First-principles data

(112) CoPtSn4 surface (P4/mmm, #123), spin-paired calculation by DFT-r2SCAN => vacuum work function 4.57 eV
(001) Hf4NbN5 surface (I4/m, #87) by DFT-r2SCAN => vacuum work function 2.29 eV
(001) MnP-type PdGe surface (Pnma, #62) by DFT-r2SCAN => vacuum work function 4.62 eV
Sc4TeS2 (Cmcm), (130) surface by r²SCAN+rVV10 => vacuum work function 3.11 eV
(100) Ni4Zn3Ge surface (I4/mmm, #139), spin-paired calculation by DFT-r2SCAN => vacuum work function 4.73 eV
(310) La5Ni2Cu5 surface (C2/m, #12), spin-paired calculation by DFT-r2SCAN => vacuum work function 3.04 eV
(221) full-Heusler ScNi2In surface, spin-paired calculation by DFT-r2SCAN => vacuum work function 3.64 eV
(010) Ca2Pd2Bi surface (Fdd2, #43) by DFT-r2SCAN => vacuum work function 3.29 eV
(100) PdSb2 surface (Pa-3, #205) by DFT-r2SCAN => vacuum work function 4.57 eV
Ba4BiS2 (Cmcm), (011) surface by DFT-r2SCAN => vacuum work function 2.13 eV
(10-13) PrPdSb surface (P6_3/mmc, #194) by DFT-r2SCAN => vacuum work function 2.99 eV
(210) Hf2Sb3Te surface (Pnnm, #58) by r²SCAN+rVV10 => vacuum work function 4.29 eV
(210) L21 ScNi2Al surface, spin-paired calculation by r²SCAN+rVV10 => vacuum work function 3.85 eV
(102) Mo5SiB2 surface (I4/mcm, #140) by DFT-r2SCAN => vacuum work function 4.40 eV
(10-2) MnFeB surface (C2/m, #12) by DFT-r2SCAN => vacuum work function 4.71 eV
(11-20) MnCuGa surface (P6_3/mmc, #194) by DFT-r2SCAN => vacuum work function 4.63 eV
(100) Tb4N3 surface (I4/mmm, #139) by DFT-r2SCAN => vacuum work function 2.17 eV
(10-10) AlTi3N2 surface (P6_3/mmc, #194) by DFT-r2SCAN => vacuum work function 3.65 eV
(01-18) Y4P3 surface (R-3m, #166) by DFT-r2SCAN => vacuum work function 3.26 eV
(310) Sc3ZnC surface (Pm-3m, #221) by DFT-r2SCAN => vacuum work function 3.18 eV
(100) OsSi surface (Pm-3m, #221) by DFT-r2SCAN => vacuum work function 4.61 eV
Mn2Ir (Cmmm), (511) surface by DFT-r2SCAN => vacuum work function 4.48 eV
(121) Sc4SiTe3 surface (P2/c, #13) by DFT-r2SCAN => vacuum work function 3.50 eV
(20-21) Ca2ZnGe3 surface (P6/mmm, #191) by DFT-r2SCAN => vacuum work function 3.80 eV
Mg2Ni3Zn (P63/mmc), (21-30) surface, no spin by DFT-r2SCAN => vacuum work function 3.97 eV
Sc5SbS4 (Immm), (001) surface by DFT-r2SCAN => vacuum work function 4.13 eV
(112) CaAuIn2 surface (Cmcm, #63) by r²SCAN+rVV10 => vacuum work function 3.91 eV
(231) Sn4S5 surface (I4/m, #87) by r²SCAN+rVV10 => vacuum work function 4.58 eV
(20-21) CoRu3 surface (P6_3/mmc, #194), spin-paired calculation by DFT (LDA) => vacuum work function 5.31 eV
(001) Li2LaTa2O7 surface (I4/mmm, #139) by DFT-r2SCAN => vacuum work function 1.11 eV
(001) Sc2Hf3Ge4 surface (Pnma, #62) by DFT-r2SCAN => vacuum work function 3.89 eV
(131) PuBi2 surface (Cmcm, #63) by r²SCAN+rVV10 => vacuum work function 3.98 eV